Computed values

trigonal As3 Co2 Li1 Ti1 W1 (No. 156) | HSE | calculated direct gap Eg^dir: 1.40 eV
monoclinic Ir1 Rh1 S2 Sb2 (No. 4) | r²SCAN | E_f: -0.63 eV atom⁻¹
tetragonal Pt5 Sb1 Si1 (No. 123) | r²SCAN | volumetric mass density: 16.55 g/cc | E_coh: 5.53 eV atom⁻¹ | N(EF): 0.43 per eV per atom
hexagonal La3 Tm1 (No. 194) | r²SCAN (remark: 4f moments left out; the magnetic order is undecided) | magnetic moment: 0.14 μ_B/atom